Simulation summary

We ran DFT (PBE) on the (11-20) surface of BeCdSSe (space group R3m) (3.9 Å film) and found that its ionization potential is 6.25 eV.